With r2SCAN+rVV10, we obtain for a slab model of the orthorhombic Pca21 Hf0.5Zr0.5O2 (011) surface (free-standing, 8 cation layers) (polar axis c, Hf and Zr in alternate planes, with 1 × (O replaced by NH) on each face per 37 Å² cell) (remark: the same calculation in HSE06 missed its lab check; it may have no barrier to the lower form; sensitive to the arrangement of H; only metastable; the k-mesh can miss a band edge) an ionization energy from the bulk VBM at the positive polar surface of 5.59 eV and a bulk-referenced IP on the negative side of the polarization of 6.72 eV.

With HSE06 on r2SCAN+rVV10 geometries, we obtain for free-standing SnO2 in the rutile structure (P42/mnm, (110) slab, thickness = 2 cation layers) (bare) (remark: this method missed its lab check; the k-mesh can miss a band edge) an ionization energy from the bulk VBM averaged over both surfaces of 9.22 eV.

Calculations on a slab model of the orthorhombic Pca21 ZrO2 (001) surface (free-standing, 6 cation layers) (polar axis c, 1×2 cell, with 2 × (OH⁻ added on the positive face and H⁺ added on the negative face), doped with 1 Ce for Zr per 53 Å² cell, dopants in the middle layers) with one-shot HSE06 on r2SCAN+rVV10 orbitals and geometries (remark: not checked against measurements; sensitive to the arrangement of H; the k-mesh can miss a band edge) yield an ionisation energy of the positively polarised face of 7.57 eV, an ionisation potential at the negatively polarised face of 6.44 eV, a P+ surface electron affinity of 2.81 eV, an electron affinity of the negative polar surface of 1.68 eV and a calculated bandgap (counting any surface states) of 4.76 eV.

With one-shot HSE06 on r2SCAN+rVV10 orbitals and geometries, we obtain for a freestanding HfO2 membrane with (111) faces and 5 cation layers, derived from the cubic Fm-3m polymorph (with 2 × (O replaced by NH) on each face per 44 Å² cell) (remark: not checked against measurements; the film left that phase as it relaxed, and what it became depends on the search; sensitive to the arrangement of H; the k-mesh can miss a band edge) an ionisation energy (mean of both faces) of 6.15 eV, a depth of the conduction band minimum below the vacuum level, averaged over both faces of 1.08 eV and a calculated bandgap (counting any surface states) of 5.07 eV.